Computed values

## YSc2InN4 in Cmmm
WC results
formation energy: -1.39 eV/atom

## Ga1 Hf1 Li1 Pd1 in #216
HSE06 hybrid DFT results
calculated direct band gap: 1.842 eV

## Mg1 S3 Sr2 in #164
LMBJ results
CBM effective mass: 0.51 m_0

## As1 P2 Sb1 Si2 Zn2 in #5
HSE06 hybrid DFT results
calculated band gap: 1.55 eV